First-principles data

DFT-PBEsol gives orthorhombic CsRbLi₄As₂ in No. 25 a Voigt–Reuss–Hill shear modulus of 12.05 GPa, a polycrystalline Young's modulus (Hill) of 30.14 GPa, a Voigt-Reuss-Hill Poisson ratio ν_VRH of 0.251, a longitudinal wave velocity of the polycrystalline aggregate of 3.341 km/s and a polycrystalline shear wave velocity of 1.928 km/s.
EAM (force field) gives tetragonal Ti₄CuNi in No. 123 (remark: doubtful: it relaxed to a cell whose proportions differ from the given one's by over 8%) a Voigt–Reuss–Hill shear modulus of 37.14 GPa, a polycrystalline Young's modulus (Hill) of 100.5 GPa, an elastic modulus C11 of 128.6 GPa, an elastic modulus C12 of 104.2 GPa, an elastic modulus C13 of 108.3 GPa and an elastic modulus C33 of 131.4 GPa.